- rhombohedral ordered Mg0.5Cd0.5SnO3 (space group R3), +2% biaxial strain in the (0001) plane, other dimensions held: DFT-PBEsol electron effective mass m* 0.21 m₀
- trigonal ordered WSe1.25Te0.75 (space group P3m1): PBE+D3(BJ) electron effective mass m* 0.47 m₀
- Sn3Ge3N8 (space group C2), -0.5% uniaxial strain along [100]: DFT-PBE electron effective mass m* 0.11 m₀
- In2Ga2SSe3 (space group P3m1), +2% biaxial strain in the (0001) plane: r2SCAN+D3(BJ) electron effective mass m* 0.14 m₀